According to DFT-HSE06, chalcopyrite BeSnAs2 (I-42d) has a formation energy of -0.25 eV/atom.
At the r2SCAN+rVV10 level, Hg2Cd3SeS4 (I-4m2) shows a formation energy of -0.55 eV/atom.
According to r2SCAN+rVV10, Li3Pd4Sb (I4/mmm) has a formation energy of -0.52 eV/atom.
At the DFT-r2SCAN level, Nd2Zn2Ga3 (Cmcm) shows a formation energy of -0.64 eV/atom.
At the HSEsol level, In6WO12 (R-3) shows a formation energy of -1.80 eV/atom.
According to DFT-r2SCAN, Fe3NiP2 (Pmm2) has a formation energy of -0.36 eV/atom.
At the DFT-r2SCAN level, Sr6RhPt (P-31c) shows a formation energy of -0.38 eV/atom.
At the DFT-HSE06 level, Na5SiAs3 (P2_1/c) shows a formation energy of -0.49 eV/atom.